{"formula": "AgNa2SbCl6", "sg": "R3, no. 146", "xc": "r2SCAN+rVV10 shifted to the HSE06 gap", "direct optical absorption onset E_onset at 1 μm⁻¹ [eV]": 3.88, "calculated absorption onset relative to the band gap [eV]": 0.50, "direct optical absorption onset E_onset at 10 μm⁻¹ [eV]": 3.90, "coefficient of direct absorption for 589 nm light [per μm]": 0.00, "ideal solar conversion efficiency of a 0.5 micron thick PV cell without phonon-assisted absorption [%]": 0.1}
{"formula": "SnInF5", "sg": "Immm, no. 71", "xc": "r2SCAN shifted to the HSE06 gap", "direct optical absorption onset E_onset at 1 μm⁻¹ [eV]": 4.86, "calculated absorption onset relative to the band gap [eV]": 1.22, "direct optical absorption onset E_onset at 10 μm⁻¹ [eV]": 4.87, "coefficient of direct absorption for 589 nm light [per μm]": 0.00, "ideal solar conversion efficiency of a 0.5 micron thick PV cell without phonon-assisted absorption [%]": 0.0}
{"formula": "C10H8CdN2O2S2", "sg": "P21/c, no. 14", "xc": "r2SCAN+rVV10 shifted to the HSE06 gap", "direct optical absorption onset E_onset at 1 μm⁻¹ [eV]": 3.35, "calculated absorption onset relative to the band gap [eV]": 0.32, "direct optical absorption onset E_onset at 10 μm⁻¹ [eV]": 3.75, "coefficient of direct absorption for 589 nm light [per μm]": 0.00, "ideal solar conversion efficiency of a 0.5 micron thick PV cell without phonon-assisted absorption [%]": 1.8}
{"formula": "C26H34Br2N2", "sg": "P-1, no. 2", "xc": "r2SCAN+rVV10 shifted to the HSE06 gap", "direct optical absorption onset E_onset at 1 μm⁻¹ [eV]": 4.84, "calculated absorption onset relative to the band gap [eV]": 0.10, "direct optical absorption onset E_onset at 10 μm⁻¹ [eV]": 5.45, "coefficient of direct absorption for 589 nm light [per μm]": 0.00, "ideal solar conversion efficiency of a 0.5 micron thick PV cell without phonon-assisted absorption [%]": 0.0}
{"formula": "Ag3LiCs2F12", "sg": "R-3, no. 148", "xc": "r2SCAN shifted to the HSE06 gap", "direct optical absorption onset E_onset at 1 μm⁻¹ [eV]": 3.77, "calculated absorption onset relative to the band gap [eV]": 0.15, "direct optical absorption onset E_onset at 10 μm⁻¹ [eV]": 4.19, "coefficient of direct absorption for 589 nm light [per μm]": 0.00, "ideal solar conversion efficiency of a 0.5 micron thick PV cell without phonon-assisted absorption [%]": 0.4}
{"formula": "Cs6ZnCl8", "sg": "R-3", "xc": "r2SCAN+rVV10 shifted to the HSE06 gap", "direct optical absorption onset E_onset at 1 μm⁻¹ [eV]": 5.87, "calculated absorption onset relative to the band gap [eV]": 0.10, "direct optical absorption onset E_onset at 10 μm⁻¹ [eV]": 6.24, "coefficient of direct absorption for 589 nm light [per μm]": 0.00, "ideal solar conversion efficiency of a 0.5 micron thick PV cell without phonon-assisted absorption [%]": 0.0}
{"formula": "Tl3Na2KF6", "sg": "C2/m, no. 12", "xc": "r2SCAN shifted to the HSE06 gap", "direct optical absorption onset E_onset at 1 μm⁻¹ [eV]": 3.87, "calculated absorption onset relative to the band gap [eV]": 0.19, "direct optical absorption onset E_onset at 10 μm⁻¹ [eV]": 4.08, "coefficient of direct absorption for 589 nm light [per μm]": 0.00, "ideal solar conversion efficiency of a 0.5 micron thick PV cell without phonon-assisted absorption [%]": 0.1}
{"formula": "RbYS2O8", "sg": "P2/c, no. 13", "xc": "r2SCAN shifted to the HSE06 gap", "direct optical absorption onset E_onset at 1 μm⁻¹ [eV]": 7.93, "calculated absorption onset relative to the band gap [eV]": 0.08, "direct optical absorption onset E_onset at 10 μm⁻¹ [eV]": 8.00, "coefficient of direct absorption for 589 nm light [per μm]": 0.00, "ideal solar conversion efficiency of a 0.5 micron thick PV cell without phonon-assisted absorption [%]": 0.0}
{"formula": "VF5", "sg": "P212121, no. 19", "xc": "r2SCAN+rVV10 shifted to the HSE06 gap", "direct optical absorption onset E_onset at 1 μm⁻¹ [eV]": 5.00, "calculated absorption onset relative to the band gap [eV]": 0.02, "direct optical absorption onset E_onset at 10 μm⁻¹ [eV]": 5.34, "coefficient of direct absorption for 589 nm light [per μm]": 0.00, "ideal solar conversion efficiency of a 0.5 micron thick PV cell without phonon-assisted absorption [%]": 0.0}
{"formula": "Sb2O2S", "sg": "P21/m, no. 11", "xc": "r2SCAN+rVV10 shifted to the HSE06 gap", "direct optical absorption onset E_onset at 1 μm⁻¹ [eV]": 3.06, "calculated absorption onset relative to the band gap [eV]": 0.09, "direct optical absorption onset E_onset at 10 μm⁻¹ [eV]": 3.78, "coefficient of direct absorption for 589 nm light [per μm]": 0.00, "ideal solar conversion efficiency of a 0.5 micron thick PV cell without phonon-assisted absorption [%]": 3.7}
{"formula": "C8H10Br2Cl4N6O2Pd", "sg": "P-1", "xc": "r2SCAN+rVV10 shifted to the HSE06 gap", "direct optical absorption onset E_onset at 1 μm⁻¹ [eV]": 3.45, "calculated absorption onset relative to the band gap [eV]": 0.10, "direct optical absorption onset E_onset at 10 μm⁻¹ [eV]": 4.37, "coefficient of direct absorption for 589 nm light [per μm]": 0.00, "ideal solar conversion efficiency of a 0.5 micron thick PV cell without phonon-assisted absorption [%]": 1.3}
{"formula": "ZnBiO2I", "sg": "P21/m, no. 11", "xc": "r2SCAN+rVV10 shifted to the HSE06 gap", "direct optical absorption onset E_onset at 1 μm⁻¹ [eV]": 3.80, "calculated absorption onset relative to the band gap [eV]": 0.27, "direct optical absorption onset E_onset at 10 μm⁻¹ [eV]": 4.19, "coefficient of direct absorption for 589 nm light [per μm]": 0.00, "ideal solar conversion efficiency of a 0.5 micron thick PV cell without phonon-assisted absorption [%]": 0.3}
{"formula": "HgCl", "sg": "I4/mmm, no. 139", "xc": "r2SCAN+rVV10 shifted to the HSE06 gap", "direct optical absorption onset E_onset at 1 μm⁻¹ [eV]": 3.93, "calculated absorption onset relative to the band gap [eV]": 0.63, "direct optical absorption onset E_onset at 10 μm⁻¹ [eV]": 3.96, "coefficient of direct absorption for 589 nm light [per μm]": 0.00, "ideal solar conversion efficiency of a 0.5 micron thick PV cell without phonon-assisted absorption [%]": 0.0}
{"formula": "Li2GeF6", "sg": "P321, no. 150", "xc": "r2SCAN shifted to the HSE06 gap", "direct optical absorption onset E_onset at 1 μm⁻¹ [eV]": 9.28, "calculated absorption onset relative to the band gap [eV]": 0.18, "direct optical absorption onset E_onset at 10 μm⁻¹ [eV]": 9.60, "coefficient of direct absorption for 589 nm light [per μm]": 0.00, "ideal solar conversion efficiency of a 0.5 micron thick PV cell without phonon-assisted absorption [%]": 0.0}
{"formula": "Sc4Y2S9", "sg": "P-3c1, no. 165", "xc": "r2SCAN shifted to the HSE06 gap", "direct optical absorption onset E_onset at 1 μm⁻¹ [eV]": 3.11, "calculated absorption onset relative to the band gap [eV]": 0.25, "direct optical absorption onset E_onset at 10 μm⁻¹ [eV]": 3.29, "coefficient of direct absorption for 589 nm light [per μm]": 0.00, "ideal solar conversion efficiency of a 0.5 micron thick PV cell without phonon-assisted absorption [%]": 3.2}
{"formula": "SrRbSbCl6", "sg": "P312, no. 149", "xc": "r2SCAN shifted to the HSE06 gap + spin-orbit coupling", "direct optical absorption onset E_onset at 1 μm⁻¹ [eV]": 4.09, "calculated absorption onset relative to the band gap [eV]": 0.02, "direct optical absorption onset E_onset at 10 μm⁻¹ [eV]": 4.18, "coefficient of direct absorption for 589 nm light [per μm]": 0.00, "ideal solar conversion efficiency of a 0.5 micron thick PV cell without phonon-assisted absorption [%]": 0.0}